Computed values

Q: What does r2SCAN give for the (001) surface plane of monoclinic barium arsenide (BaAs3) (P2_1/c, No. 14) (8.5 Å thick film)?
A: The surface energy σ is 0.53 J/m2.

Q: What does r2SCAN give for the (11-20) surface of Ba3Sr (P-6m2) (6.4 Å film)?
A: The mean nearest-neighbour (NN) spacing is 4.337 Å, the extent of the slab's atomic coordinates along the surface normal is 4.767 Å and the shortest interatomic distance is 4.263 Å.